crystal; space group; method; magnetic moment [μB/atom]
F5GaHg2; Immm; DFT (PBE); 0.0